First-principles data

Formula	Symmetry	Method	Shear modulus (Hill average) [GPa]	Young's modulus (Hill average) [GPa]	Highest zone-centre vibration of the computed cell [cm⁻¹]	Energy of mixing from ScHBrI and ScFBrI in the R3m structure [meV/atom]	Poisson's ratio (Hill average)
Sc3H2FBr3I3	Cm	rVV10	15.68	40.69	927.2	-1.269	0.297